Compound; Space group; Theory; Formation energy [eV/atom]; experimental value
ZrNi8Zn3; P3m1; DFT-r2SCAN; -0.18; -
SnTe3O8; #206; DFT-r2SCAN; -1.28; formation enthalpy -1613.7 kJ/mol (cubic, 296 K, Knudsen effusion mass spectrometry)
lithium manganese fluoride Li2MnF4; #95; r2SCAN+U; -3.05; -
Co-Ir compound Co4Ir; #74; DFT-r2SCAN; 0.04; -
Ba-Ca-Mg-Sn compound BaCaMgSn2; #119; DFT-r2SCAN; -0.64; -
Co-Rh-Ir compound CoRh9Ir2; #123; DFT-r2SCAN; 0.00; -
NbPd9Zn2; P4/mmm; DFT-r2SCAN; -0.40; -
NaCaAlF6·H2O; #14; DFT-r2SCAN; -3.14; -
Na2RuTeO6; #146; DFT-r2SCAN; -1.46; -
Na2BeH4; Pnma; DFT-r2SCAN; -0.31; -
C17H13N3OS; #11; r2SCAN+rVV10; 0.00; -
Ca-Mg-Cu compound Ca2Mg3Cu4; #12; DFT-r2SCAN; -0.06; -
V-W-Co-Ir compound VWCoIr; #47; DFT-r2SCAN; -0.18; -
C9H14Cl4; #2; r2SCAN+rVV10; -0.21; -
Sr2Pd5Ag12; R-3m; DFT-r2SCAN; -0.20; -
Ce3Os4Ge13; P42mc; DFT-r2SCAN; -0.35; -